DFT results

Crystal & Space group & System & lab value & Theory & Remark & Energy of formation [eV per atom] \\
\hline
Hf$_4$Ti$_2$PdSb & Pm & - & - & r2SCAN meta-GGA & - & -0.31 \\
Si4C3Ge & Pm & - & - & DFT (PBEsol) & - & 0.08 \\
MnAu$_2$Sn$_6$ & Immm & - & - & HSE06 hybrid DFT & doubtful: it includes the strain energy of another functional's geometry & -0.02 \\
HfNb$_2$TiO$_8$ & Imm2 & - & - & r2SCAN meta-GGA & - & -3.10 \\
AlGa$_3$Si$_2$O$_{10}$ & Cm & - & - & DFT (PBEsol) & - & -2.37 \\
Pd2AuCuSn4 & P-3m1 & - & - & DFT (PBEsol) & - & -0.35 \\
Bi2Sb3GaTe9 & Cm & sheet, 1 layer & - & r2SCAN+D4 & - & -0.13 \\
BaSr$_2$RuO$_5$ & Imm2 & - & - & SevenNet-0 (machine-learned potential) & - & -2.16 \\
Ti$_2$MoCo$_3$Si$_3$ & Amm2 & - & - & r2SCAN meta-GGA & - & -0.63 \\
Ti$_3$WRu$_2$ & P4/mmm & - & - & PET-OMAD-S (machine-learned potential) & - & -0.49 \\
Fe$_5$W$_3$B$_8$ & C2 & - & - & DFT (PBEsol) & - & -0.37 \\
Cu$_2$GeS$_3$ & Imm2 & - & Cu2GeS3 (Cc): formation enthalpy -213.7 kJ/mol (298 K, EMF) & HSE06 hybrid DFT & doubtful: it includes the strain energy of another functional's geometry & -0.43 \\